First-principles data

## Co1 Cu1 Rh1 W1 (F-43m, no. 216)
DFT-r2SCAN results
N(E) within ~0.2 eV of EF: 0.614 states/eV per atom
average band velocity magnitude at EF: 2.507 10⁵ m/s
spin polarisation near the Fermi level: 69.78 %
maximum local spin moment: 1.352 μ_B

## MgTaCu4 (F-43m)
DFT-HSE06 results
remark: doubtful: it includes the strain energy of another functional's geometry
enthalpy of formation: 0.19 eV atom⁻¹

## C6H18B3Cl6N3Pb3 (R3c, no. 161)
r2SCAN+D3(BJ) results
enthalpy of formation: -0.45 eV atom⁻¹

## Ga1 Hf6 N1 Sc1 (P3m1, no. 156)
DFT-HSE06 results
cell volume per atom: 19.7 A^3/atom

## Al1 Ga2 In2 Sb5 (C2221, no. 20), +1% (001) biaxial strain
DFT-HSE06 results
calculated minimum direct band gap: 0.599 eV

## Co1 Cu1 Pt4 Ru2 (P4/mmm, no. 123)
rVV10 results
lowest optical phonon frequency at Γ (imaginary shown as negative): 75.89 cm-1

## Cd2 S3 Se3 Zn4 (P1, no. 1)
DFT-r2SCAN results
enthalpy of formation: -0.85 eV atom⁻¹

## LiNbO2 (P63/mmc), +3% uniaxial strain along [1-100]
B3PW91 results
calculated minimum direct band gap: 2.549 eV

## C8H6BrN3O2 (P-1, no. 2), at 4 GPa
HSE06+D3(BJ) results
calculated minimum direct band gap: 3.771 eV

## Ga1 N4 Sc1 Y2 (Cmmm, no. 65)
LMBJ results
mh* (harmonic average over directions): 0.450 mₑ

## Sn2P3O10 (Cm)
MACE-MPA-0 (machine-learned potential) results
remark: doubtful: it relaxed to a cell whose proportions differ from the given one's by over 8%
enthalpy of formation: -2.07 eV atom⁻¹

## Fe1 Mn1 Si1 (Cm, no. 8)
DFT-PBEsol results
lattice parameter along the a axis: 6.726 angstrom
unit cell dimension b: 3.889 angstrom
lattice parameter c: 4.782 angstrom
mass density: 7.374 g cm⁻³
mean distance to the closest neighbouring atom: 2.365 angstrom
∠(a, c) of the conventional cell: 90.01 deg

## Ba2PdTe (R-3m)
DFT (LDA) results
mh* (harmonic average over directions): 0.146 mₑ
modulus of rigidity (Hill average): 15.82 GPa
modulus of elasticity (Hill average): 41.55 GPa
stiffness matrix element C11: 57.57 GPa
stiffness matrix element C12: 22.60 GPa

## NbZrN2 (P-6m2), on the lattice of HfZrN2
DFT-r2SCAN results
calculated bandgap: 0.00 eV

## Cd1 Hg1 Pb1 S4 Zn1 (Cm, no. 8)
PET-OMAD-S (machine-learned potential) results
enthalpy of formation: -0.45 eV atom⁻¹

## Br1 Cl5 Cs2 Ni1 (I4mm, no. 107)
WC results
calculated bandgap: 0.66 eV